According to r2SCAN, wurtzite GaN with Sc on 16.7% of the cation sites ((0001) film at -3% biaxial strain, one quasi-random Ga40Sc8N48 cell, uniform polarization reversal through the layered hexagonal structure) has a spontaneous polarization P_s (half the switched charge along c) of 138.9 μC/cm².
According to scalar-relativistic ωB97M-V, an isolated neutral F–Te atom pair (lowest-energy state found, with respect to the isolated atoms) (remark: not checked against measurements) has an interaction energy at a separation of 1.1 Å of 43.49 eV, an interaction energy at a separation of 1.2 Å of 23.97 eV, an interaction energy at a separation of 1.3 Å of 12.11 eV, an interaction energy at a separation of 1.4 Å of 5.003 eV, an interaction energy at a separation of 1.5 Å of 0.813 eV and an interaction energy at a separation of 1.6 Å of -1.578 eV.
At the ωB97X-D3(BJ) level, gaseous Zn(OiPr)2⁻ (doublet, anion of: diisopropoxozinc) shows a stockholder (Hirshfeld) charge on Zn of 0.12 e, a least positive Hirshfeld charge on one isopropoxo ligand of -0.58 e, a most positive Hirshfeld charge on one isopropoxo ligand of -0.54 e, a Hirshfeld spin population ρ_spin(Zn) of 0.80, a lowest Hirshfeld spin population on one isopropoxo ligand of 0.07 and a highest Hirshfeld spin population on one isopropoxo ligand of 0.13.
At the RPBE//rev-vdW-DF2 level, the reaction MoO2(NH)Cl* → MoO2NCl* + H* on Mo/N-terminated β-Mo2N(001) (remark: the program warned about an electronic state) shows a forward activation barrier from the adsorbed reactant of 1.40 eV.
According to LAK on r2SCAN geometries, a Zn atom (bonded to 5 O; 2.32 Å from the defect) at interstitial H (charge -1; as H on metal; nearest metals Ga at 1.6 Å, Zn at 2.3 Å, Zn at 2.5 Å, In at 3.1 Å and Ga at 3.1 Å) in amorphous InGaZnO4 generated with a cooling rate of 270 K/ps (remark: such values missed their lab check; a learned potential made the glass; usually not the lowest form at this charge; the sign means little, as η is near 1) has a ⁶⁷Zn quadrupole coupling C_Q (eQV_zz/h) of 24.4 MHz.
According to CCSD(T)//ωB97X-D3(BJ), the gas-phase ion-pair dissociation e⁻ + GaCl2(OSiH3) → GaCl(OSiH3)⁺ + Cl⁻ + e⁻ (remark: not checked against measurements) has a thermodynamic threshold energy at 0 K of 8.50 eV.
At the HSE06 level, Cd-doped m-Hf0.5Zr0.5O2 (P21/c), 3.12 cat% Cd, with 1.56% compensating O vacancies (relaxed lattice parameters and positions (zero stress), one Zr16Hf15CdO63 SQS, no configurational averaging) (remark: not checked against measurements) shows a theoretical bandgap energy (counting any defect levels) of 5.21 eV.
According to PBEsol ΔSCF on r2SCAN+rVV10 geometries, a C atom (bonded to 3 H and N; one of 3 alike) of intact adsorbed AlH3(NMe3) on clean NiAl(110) slab (surface concentration Γ = 1.08 nm⁻²) (remark: not checked against measurements; the hole is probably overscreened in this small cell; a charge-transfer final state, so the main line may lie higher) has a core-level C 1s binding-energy shift (relative to C bonded to 3 H and N in gaseous AlH3(NMe3), after adding the adsorbate-free surface's work function) of -0.21 eV.
According to HSE06-D3(BJ)//r2SCAN+rVV10, the etch step F2(g) → F (on 1 O) + F (on 1 Ti) (F2 breaking its F-F bond) on pristine rutile TiO2(110) (1.15 nm² supercell) (remark: not checked against measurements; a barrierless path may exist; sensitive to the slab's thickness) has a reaction barrier with respect to the adsorbed reactant of 0.15 eV, an energy of the TS referenced to the separated reactants of 0.01 eV, a reverse barrier of 2.56 eV and an E_a,overall (largest rise from any state to a later one) of 0.15 eV.
At the PBE0-D3(BJ)/SMD//B3LYP-D4 level, the aqueous cleavage of the Si-N bond of Si(NHSiH3)2(NH2)-NHSiH3 (a cluster model of silicon nitride) by acid hydrolysis with H3O⁺ (3 further explicit waters, etchant at 1 mol/L, associative path) (remark: this method missed its lab check; ωB97M-V's Si-N barriers are far below those from measured etch rates) shows a ΔG‡(25 °C, largest rise from reactants or any earlier minimum) of 37.5 kJ/mol and a lg(k/s⁻¹) per bond from Eyring theory at 25 °C and c(etchant) = 1 mol/L of 6.2.
According to r2SCAN+rVV10 on rescaled rev-vdW-DF2 geometries, atomic C on the Ru/Si-terminated CsCl-type RuSi(110) surface (1.4 C/nm², most stable site) (remark: the same calculation in rev-vdW-DF2 missed its lab check on pure metals) has an energy of adsorption per C atom from CH4 gas, releasing 2 H2 to the gas phase (negative for an exothermic reaction) of 2.54 eV.
According to LDA, a periodic (001) heterostructure of alternating B1-phase SrO and BaO layers (2 and 2 cation planes in turn, stress-free, space group P4/nmm, pseudocubic axes a ≤ b, single domain at 0 K and fixed strain) (remark: not checked against measurements) has a dielectric constant κ normal to the layers, averaged over the field range ±1 MV/cm of 32.2, a field-induced out-of-plane polarization at 1 MV/cm of 2.77 μC/cm² and an energy stored per unit volume at 1 MV/cm along the layer normal of 1.39 J/cm³.
At the PBEsol on rescaled r2SCAN geometries level, intermetallic Ru2Al3 (#139) shows an E_form of -0.67 eV/atom.
At the HSE06 on r2SCAN geometries level, an In atom (neighbours O at 2.10, 2.11, 2.11, 2.20 and 2.35 Å; nearest metal In at 3.08 Å; 2.36 Å from the defect) at an O vacancy (charge +1; the missing O was bonded to 1 In, 1 Ga and 2 Zn; nearest metals Ga at 1.7 Å, Zn at 2.3 Å, In at 2.4 Å, Zn at 2.5 Å and Zn at 3.3 Å) in a-InGaZnO (In:Ga:Zn = 4:1:1) (remark: not checked against measurements; a learned potential made the glass; it may ionize in a larger cell; this method's Ga and In couplings were 30 to 70% too small in two measured radicals; the isotropic part lacks core polarization; this form is never the stable one in HSE06) shows a ¹¹⁵In Fermi contact hyperfine coupling of 433 MHz, a ¹¹⁵In hyperfine interaction along the principal axis of weakest coupling of 407 MHz, a ¹¹⁵In HFCC (intermediate-magnitude principal component) of 408 MHz and a ¹¹⁵In HFCC (largest-magnitude principal component) of 485 MHz.
At the G0W0 from r2SCAN + r2SCAN relaxation energies level, Cd(Cu) in copper oxide Cu2O (#224) (remark: spin-orbit coupling matters here, and is left out; not converged with the cell's size; not checked against measurements) shows a donor level (+/0) above E_v of 0.96 eV.
According to r2SCAN-D4//ωB97X-D3(BJ), gaseous Si(NH2)(NMe2)2 (name: amidobis(dimethylamido)silicon) (remark: not checked against measurements) has a vertical ionization energy of 6.12 eV, an adiabatic IP of 5.13 eV, an EA_vert of -0.03 eV, an adiabatic electron affinity of 0.80 eV and a vertical detachment energy (VDE) of the anion of 1.48 eV.
At the PBEsol level, perovskite-structured SrZrO3 (monodomain Pnma phase, (001) film biaxially strained by +1%, pseudocubic setting with a ≤ b, fixed-strain response at 0 K) (remark: not checked against measurements) shows a Tr(ε_static)/3 of 41.3, a through-thickness static relative permittivity of 38.0, a static dielectric constant along a of 42.9, a b-axis static k value of 42.9 and a static dielectric tensor component ε_cc of 38.0.
At the r2SCAN+rVV10 level, a C atom (bonded to 2 H and 2 C; one of 2 alike) of intact adsorbed BuNH2 on pristine Ru(0001) (surface concentration Γ = 0.99 nm⁻²) shows a minimum C–H bond length of 1.10 Å, a longest C–H bond length of 1.11 Å, an interatomic distance between bonded C atoms of 1.52 Å and a height relative to the topmost heavy atom of the surface before adsorption of 3.4 Å.
According to ωB97M-V/C-PCM//B3LYP-D4, the conversion of SiF(CH3)2(OSiH3) and H3PO4 to SiF(CH3)2(OP(O)(OH)2) and SiH3(OH) in aqueous medium (undissociated species, c = 1 mol/L, pure H2O as implicit solvent only) (remark: checked against only a few measurements) has a reaction free energy at 25 °C of 9.9 kJ/mol.
At the HSE06 on r2SCAN+rVV10 geometries level, anatase TiO2:Ga,V (1 Ga and 1 V at Ti sites, 8-formula-unit cell) (most favorable arrangement found, no external stress) (remark: the same calculation in r2SCAN+rVV10 missed its lab check; these methods wrongly put other TiO2 phases below rutile) shows an energy relative to rutile of -39.5 meV per formula unit.
According to r2SCAN+rVV10//rev-vdW-DF2, the H-transfer step from adsorbed BHCl2 to the Mo(110) surface, BHCl2* → BCl2* + H* (remark: not checked against measurements) has a ΔE_r (each adsorbed species calculated separately) of 0.04 eV.
At the RPBE//rev-vdW-DF2 level, SiFN(CH3)2* → N(CH3)2* + SiF* on Si-terminated NbSi2(10-12) (remark: not checked against measurements) shows a ΔE_r (each adsorbed species calculated separately) of -0.39 eV.
According to ωB97M-V//ωB97X-D3(BJ), gaseous Te(SMe)2 (name: bis(methanethiolato)tellurium) has a Te 5p character of the excess-electron orbital in the relaxed anion of 48 %, a S 3p character of the excess-electron orbital in the relaxed anion of 43 % and a r.m.s. radius of the attached electron's orbital in the geometry-optimised anion of 2.4 Å.
According to r2SCAN+rVV10, single Mn atom on freestanding pristine monolayer 1H-MoSe2 (at the highest point of the minimum-energy path through the sheet) has a distance from the sheet's mid-plane of 1.70 Å, a Mn Bader charge of 0.58 e, a Hirshfeld spin moment of Mn of 3.08 Bohr magnetons, a M_tot of 3 Bohr magnetons, a minimum Mn–Se separation of 2.25 Å and a minimum Mn–Mo separation of 2.41 Å.
According to ωB97M-V//ωB97X-D3(BJ), the gas-phase dissociation MoO2Cl(OMe)⁺ → MoO2Cl⁺ + OCH3 (remark: not checked against measurements) has a D(0 K) of 2.73 eV.
At the PBEsol ΔSCF on r2SCAN geometries level, Ga(Si) in alpha-quartz SiO2 (charge -1, atom: Si with 4 O at 1.58 to 1.63 Å, 3.1 Å from the defect) (remark: such values missed their lab check; the frozen core may make Si's shifts 10 to 20% too large) shows an E_B(Si 2p) − E_B(Si 2p, perfect crystal) of -1.34 eV.
According to r2SCAN+rVV10//rev-vdW-DF2, the elementary step SiBrI* → SiBr* + I* on Si-terminated MoSi2(10-11) (hexagonal phase) (remark: the same calculation in rev-vdW-DF2 missed its lab check; the surface itself rearranges; the saddle has no imaginary mode on a rigid slab; the barrier may be too low, as DFT didn't follow the whole path) has a forward activation barrier from the adsorbed reactant of 0.28 eV.
At the r2SCAN+rVV10//rev-vdW-DF2 level, SiH3 adsorbed on Ir(111) precovered with 7.8 Si per nm² (1.03 nm² cell) (remark: the same calculation in rev-vdW-DF2 missed its lab check on clean surfaces) shows a ΔE_form (ref. SiH4(g) and H2(g)) of -0.92 eV.
According to HSE06-D3(BJ)//r2SCAN+rVV10, the reaction Ga(OiPr)* + 2 F* → Ga vacancy + GaF2(OiPr)(g) at a top Ga atom (originally bonded to 3 F and 2 O) on fluorinated β-Ga2O3(010), with 11.6 F per nm² (1.37 nm² cell) (remark: not checked against measurements; the surface is metastable, as it has a lower form) has an energy to desorb the etch product of 5.00 eV.
At the PBEsol ΔSCF on r2SCAN+rVV10 geometries level, a Si atom (bonded to 2 F, and to O of the surface) of intact adsorbed SiF2 on hydroxylated α-Al2O3(0001) slab carrying 15.3 bridging OH groups per square nanometer of surface (surface concentration Γ = 0.73 nm⁻²) (remark: not checked against measurements) shows a ΔE_B(Si 2p3/2) relative to Si bound to 2 F in SiF2(g) of -4.03 eV.
According to r2SCAN-D4//ωB97X-D3(BJ), electron-impact cracking of MnH2 gas to MnH⁺ + H + 2e⁻ (remark: not checked against measurements) has a thermodynamic threshold energy at 0 K of 10.00 eV.
According to ωB97X-D3(BJ), the gas-phase protolysis MoH2Cp2 + HCl → MoH2CpCl + CpH has an entropy change of the reaction at 298 K and 1 bar of 58.0 J/(mol K) and a zero-point energy difference (products minus reactants) of 3.8 kJ/mol.